First-principles data

According to r2SCAN+D4, orthorhombic AgInTeSe (No. 24) has a magnetic moment of 0.00 μB/atom.

According to DFT (r2SCAN), rhombohedral Ca6La6ScGa6Al6Hf6SbO48 (No. 148) has a density of 5.87 g/cm³, an energy above competing phases of 10 meV/atom and a cohesive energy of 6.47 eV/atom.